Calculated properties

tetragonal Au1 Si2 Ti2 (P4/mbm, tetragonal) was studied in r2SCAN, where its Drude plasma energy ħΩ_p equals 2.71 eV, its RMS Fermi velocity equals 2.88 ×10⁵ m/s, its ρ0 × λ equals 20.8 ×10⁻¹⁶ Ω m², its minimum plasma energy ħω_p equals 2.47 eV, its ωp,max equals 3.12 eV and its ρλ along the most favorable axis equals 16.1 ×10⁻¹⁶ Ω m².
rhombohedral In1 Np3 Rb3 S8 (R-3m, rhombohedral) was studied in r2SCAN+rVV10, where its Drude plasma energy ħΩ_p equals 0.93 eV, its RMS Fermi velocity equals 2.19 ×10⁵ m/s, its ρ0 × λ equals 125 ×10⁻¹⁶ Ω m², its minimum plasma energy ħω_p equals 0.04 eV, its ωp,max equals 1.14 eV and its ρλ along the most favorable axis equals 83.5 ×10⁻¹⁶ Ω m².
Within r2SCAN, tetragonal Au5 Cu1 Zn4 (P4/mmm, tetragonal) is found to have a Drude plasma energy ħΩ_p of 8.77 eV, an RMS Fermi velocity of 13.6 ×10⁵ m/s, a ρ0 × λ of 8.85 ×10⁻¹⁶ Ω m², a minimum plasma energy ħω_p of 8.54 eV, an ωp,max of 8.89 eV and a ρλ along the most favorable axis of 8.49 ×10⁻¹⁶ Ω m².
orthorhombic Ba2 Cu1 Rh1 (Amm2, orthorhombic) was studied in r2SCAN, where its Drude plasma energy ħΩ_p equals 1.79 eV, its RMS Fermi velocity equals 4.03 ×10⁵ m/s, its ρ0 × λ equals 66.4 ×10⁻¹⁶ Ω m², its minimum plasma energy ħω_p equals 1.23 eV, its ωp,max equals 2.52 eV and its ρλ along the most favorable axis equals 37.9 ×10⁻¹⁶ Ω m².
Within r2SCAN, orthorhombic Be2 Co1 (Cmcm, orthorhombic) is found to have a Drude plasma energy ħΩ_p of 4.89 eV, an RMS Fermi velocity of 5.01 ×10⁵ m/s, a ρ0 × λ of 10.7 ×10⁻¹⁶ Ω m², a minimum plasma energy ħω_p of 3.79 eV, an ωp,max of 6.40 eV and a ρλ along the most favorable axis of 6.71 ×10⁻¹⁶ Ω m².
Cs3CePa3Se8 (R-3m) was studied in r2SCAN+rVV10, where its Drude plasma energy ħΩ_p equals 0.86 eV, its RMS Fermi velocity equals 1.43 ×10⁵ m/s, its ρ0 × λ equals 102 ×10⁻¹⁶ Ω m², its minimum plasma energy ħω_p equals 0.66 eV, its ωp,max equals 0.94 eV and its ρλ along the most favorable axis equals 85.5 ×10⁻¹⁶ Ω m².
Within r2SCAN+rVV10, monoclinic Bi1 Sb2 Sc3 (C2/c, monoclinic) is found to have a Drude plasma energy ħΩ_p of 2.64 eV, an RMS Fermi velocity of 6.80 ×10⁵ m/s, a ρ0 × λ of 49.2 ×10⁻¹⁶ Ω m², a minimum plasma energy ħω_p of 2.59 eV, an ωp,max of 2.68 eV and a ρλ along the most favorable axis of 47.7 ×10⁻¹⁶ Ω m².
hexagonal Au1 Ba2 Ge2 Zn1 (P-6m2, hexagonal) was studied in r2SCAN, where its Drude plasma energy ħΩ_p equals 3.13 eV, its RMS Fermi velocity equals 4.13 ×10⁵ m/s, its ρ0 × λ equals 28.2 ×10⁻¹⁶ Ω m², its minimum plasma energy ħω_p equals 0.50 eV, its ωp,max equals 3.82 eV and its ρλ along the most favorable axis equals 19.3 ×10⁻¹⁶ Ω m².
PrPdZn (P-62m) was studied in r2SCAN, where its Drude plasma energy ħΩ_p equals 3.62 eV, its RMS Fermi velocity equals 4.05 ×10⁵ m/s, its ρ0 × λ equals 16.4 ×10⁻¹⁶ Ω m², its minimum plasma energy ħω_p equals 3.11 eV, its ωp,max equals 4.46 eV and its ρλ along the most favorable axis equals 11.0 ×10⁻¹⁶ Ω m².
La4CuAu2Sb8 (I-42m) was studied in r2SCAN+rVV10, where its Drude plasma energy ħΩ_p equals 4.32 eV, its RMS Fermi velocity equals 7.18 ×10⁵ m/s, its ρ0 × λ equals 21.4 ×10⁻¹⁶ Ω m², its minimum plasma energy ħω_p equals 2.17 eV, its ωp,max equals 5.06 eV and its ρλ along the most favorable axis equals 16.6 ×10⁻¹⁶ Ω m².
Within r2SCAN, monoclinic Ge2 Ru1 Y1 (P21/m, monoclinic) is found to have a Drude plasma energy ħΩ_p of 3.52 eV, an RMS Fermi velocity of 5.26 ×10⁵ m/s, a ρ0 × λ of 22.5 ×10⁻¹⁶ Ω m², a minimum plasma energy ħω_p of 2.36 eV, an ωp,max of 4.11 eV and a ρλ along the most favorable axis of 17.5 ×10⁻¹⁶ Ω m².
monoclinic P2 Pd8 Sn1 (C2/m, monoclinic) was studied in r2SCAN, where its Drude plasma energy ħΩ_p equals 3.97 eV, its RMS Fermi velocity equals 4.83 ×10⁵ m/s, its ρ0 × λ equals 16.1 ×10⁻¹⁶ Ω m², its minimum plasma energy ħω_p equals 3.49 eV, its ωp,max equals 4.36 eV and its ρλ along the most favorable axis equals 14.1 ×10⁻¹⁶ Ω m².
Within r2SCAN, orthorhombic Cu2 Ni1 Pd6 (Fmmm, orthorhombic) is found to have a Drude plasma energy ħΩ_p of 5.85 eV, an RMS Fermi velocity of 5.65 ×10⁵ m/s, a ρ0 × λ of 9.67 ×10⁻¹⁶ Ω m², a minimum plasma energy ħω_p of 5.39 eV, an ωp,max of 6.15 eV and a ρλ along the most favorable axis of 8.73 ×10⁻¹⁶ Ω m².
Within r2SCAN, tetragonal Cu1 Pt2 Y1 (P4/mmm, tetragonal) is found to have a Drude plasma energy ħΩ_p of 3.89 eV, an RMS Fermi velocity of 7.87 ×10⁵ m/s, a ρ0 × λ of 27.5 ×10⁻¹⁶ Ω m², a minimum plasma energy ħω_p of 3.73 eV, an ωp,max of 4.18 eV and a ρλ along the most favorable axis of 23.6 ×10⁻¹⁶ Ω m².
cubic Al1 Cu1 Ni1 Pd1 (F-43m, cubic) was studied in r2SCAN, where its Drude plasma energy ħΩ_p equals 6.66 eV, its RMS Fermi velocity equals 6.50 ×10⁵ m/s and its ρ0 × λ equals 7.69 ×10⁻¹⁶ Ω m².
Within r2SCAN, trigonal Au1 Li2 Mg6 (P-3m1, trigonal) is found to have a Drude plasma energy ħΩ_p of 6.32 eV, an RMS Fermi velocity of 10.2 ×10⁵ m/s, a ρ0 × λ of 12.9 ×10⁻¹⁶ Ω m², a minimum plasma energy ħω_p of 5.94 eV, an ωp,max of 6.50 eV and a ρλ along the most favorable axis of 12.2 ×10⁻¹⁶ Ω m².
YZrFe8B2 (P6/mmm) was studied in r2SCAN, where its Drude plasma energy ħΩ_p equals 3.47 eV, its RMS Fermi velocity equals 3.34 ×10⁵ m/s, its ρ0 × λ equals 15.6 ×10⁻¹⁶ Ω m², its minimum plasma energy ħω_p equals 3.06 eV, its ωp,max equals 4.17 eV and its ρλ along the most favorable axis equals 13.7 ×10⁻¹⁶ Ω m².
CsPtNpS3 (Cmcm) was studied in r2SCAN+rVV10, where its Drude plasma energy ħΩ_p equals 1.73 eV, its RMS Fermi velocity equals 3.12 ×10⁵ m/s, its ρ0 × λ equals 52.3 ×10⁻¹⁶ Ω m², its minimum plasma energy ħω_p equals 0.24 eV, its ωp,max equals 2.85 eV and its ρλ along the most favorable axis equals 19.8 ×10⁻¹⁶ Ω m².
monoclinic Ca2 Si2 Zn1 (C2/m, monoclinic) was studied in r2SCAN, where its Drude plasma energy ħΩ_p equals 2.17 eV, its RMS Fermi velocity equals 3.87 ×10⁵ m/s, its ρ0 × λ equals 47.3 ×10⁻¹⁶ Ω m², its minimum plasma energy ħω_p equals 1.25 eV, its ωp,max equals 3.17 eV and its ρλ along the most favorable axis equals 25.1 ×10⁻¹⁶ Ω m².
Within r2SCAN, monoclinic Ag1 La2 Rh1 Zn1 (P21/m, monoclinic) is found to have a Drude plasma energy ħΩ_p of 2.73 eV, an RMS Fermi velocity of 3.54 ×10⁵ m/s, a ρ0 × λ of 24.8 ×10⁻¹⁶ Ω m², a minimum plasma energy ħω_p of 2.14 eV, an ωp,max of 3.15 eV and a ρλ along the most favorable axis of 19.8 ×10⁻¹⁶ Ω m².
MgRhBi2 (P-3m1) was studied in r2SCAN, where its Drude plasma energy ħΩ_p equals 4.71 eV, its RMS Fermi velocity equals 7.29 ×10⁵ m/s, its ρ0 × λ equals 17.2 ×10⁻¹⁶ Ω m², its minimum plasma energy ħω_p equals 3.31 eV, its ωp,max equals 5.27 eV and its ρλ along the most favorable axis equals 13.8 ×10⁻¹⁶ Ω m².
monoclinic Al1 Mg3 Sr1 (P21/m, monoclinic) was studied in r2SCAN, where its Drude plasma energy ħΩ_p equals 3.53 eV, its RMS Fermi velocity equals 5.19 ×10⁵ m/s, its ρ0 × λ equals 22.4 ×10⁻¹⁶ Ω m², its minimum plasma energy ħω_p equals 2.94 eV, its ωp,max equals 4.26 eV and its ρλ along the most favorable axis equals 17.1 ×10⁻¹⁶ Ω m².
cubic Ti1 V1 Zr2 (Fm-3m, cubic) was studied in r2SCAN, where its Drude plasma energy ħΩ_p equals 4.03 eV, its RMS Fermi velocity equals 4.23 ×10⁵ m/s, its ρ0 × λ equals 13.4 ×10⁻¹⁶ Ω m² and its spin polarisation of the current equals -5 %.
tetragonal Au2 Si1 Sr1 Zn1 (I-4m2, tetragonal) was studied in r2SCAN, where its Drude plasma energy ħΩ_p equals 4.89 eV, its RMS Fermi velocity equals 7.67 ×10⁵ m/s, its ρ0 × λ equals 17.1 ×10⁻¹⁶ Ω m², its minimum plasma energy ħω_p equals 3.89 eV, its ωp,max equals 5.32 eV and its ρλ along the most favorable axis equals 13.9 ×10⁻¹⁶ Ω m².
monoclinic Co2 Ga1 Pr1 (P2/m, monoclinic) was studied in r2SCAN, where its Drude plasma energy ħΩ_p equals 3.05 eV, its RMS Fermi velocity equals 3.85 ×10⁵ m/s, its ρ0 × λ equals 22.0 ×10⁻¹⁶ Ω m², its minimum plasma energy ħω_p equals 2.64 eV, its ωp,max equals 3.56 eV and its ρλ along the most favorable axis equals 16.4 ×10⁻¹⁶ Ω m².
La6PtGa2 (P-62m) was studied in r2SCAN, where its Drude plasma energy ħΩ_p equals 1.72 eV, its RMS Fermi velocity equals 2.30 ×10⁵ m/s, its ρ0 × λ equals 42.9 ×10⁻¹⁶ Ω m², its minimum plasma energy ħω_p equals 1.70 eV, its ωp,max equals 1.73 eV and its ρλ along the most favorable axis equals 41.2 ×10⁻¹⁶ Ω m².
Within r2SCAN+U, tetragonal Co1 Fe1 O6 Sr2 (I4/mmm, tetragonal) is found to have a Drude plasma energy ħΩ_p of 2.24 eV, an RMS Fermi velocity of 4.40 ×10⁵ m/s, a ρ0 × λ of 48.3 ×10⁻¹⁶ Ω m², a minimum plasma energy ħω_p of 2.06 eV, an ωp,max of 2.56 eV and a ρλ along the most favorable axis of 38.7 ×10⁻¹⁶ Ω m².
Within r2SCAN, monoclinic Au3 Ga2 Mg3 (C2/m, monoclinic) is found to have a Drude plasma energy ħΩ_p of 7.14 eV, an RMS Fermi velocity of 10.4 ×10⁵ m/s, a ρ0 × λ of 10.9 ×10⁻¹⁶ Ω m², a minimum plasma energy ħω_p of 6.92 eV, an ωp,max of 7.39 eV and a ρλ along the most favorable axis of 10.2 ×10⁻¹⁶ Ω m².
Within r2SCAN, orthorhombic Co1 Cu1 Y2 (Amm2, orthorhombic) is found to have a Drude plasma energy ħΩ_p of 3.56 eV, an RMS Fermi velocity of 3.84 ×10⁵ m/s, a ρ0 × λ of 16.3 ×10⁻¹⁶ Ω m², a minimum plasma energy ħω_p of 2.75 eV, an ωp,max of 4.11 eV and a ρλ along the most favorable axis of 12.1 ×10⁻¹⁶ Ω m².
Within r2SCAN, orthorhombic Ge4 Ho3 Pd4 (Immm, orthorhombic) is found to have a Drude plasma energy ħΩ_p of 3.04 eV, an RMS Fermi velocity of 3.31 ×10⁵ m/s, a ρ0 × λ of 20.6 ×10⁻¹⁶ Ω m², a minimum plasma energy ħω_p of 2.65 eV, an ωp,max of 3.55 eV and a ρλ along the most favorable axis of 16.7 ×10⁻¹⁶ Ω m².
Within r2SCAN, tetragonal Ir1 La2 P4 Rh3 (P-4m2, tetragonal) is found to have a Drude plasma energy ħΩ_p of 3.18 eV, an RMS Fermi velocity of 3.56 ×10⁵ m/s, a ρ0 × λ of 20.0 ×10⁻¹⁶ Ω m², a minimum plasma energy ħω_p of 1.90 eV, an ωp,max of 3.65 eV and a ρλ along the most favorable axis of 15.6 ×10⁻¹⁶ Ω m².
orthorhombic Au1 Ba2 Se1 (Cmcm, orthorhombic) was studied in r2SCAN+rVV10, where its Drude plasma energy ħΩ_p equals 2.62 eV, its RMS Fermi velocity equals 3.67 ×10⁵ m/s, its ρ0 × λ equals 29.8 ×10⁻¹⁶ Ω m², its minimum plasma energy ħω_p equals 0.95 eV, its ωp,max equals 3.36 eV and its ρλ along the most favorable axis equals 19.5 ×10⁻¹⁶ Ω m².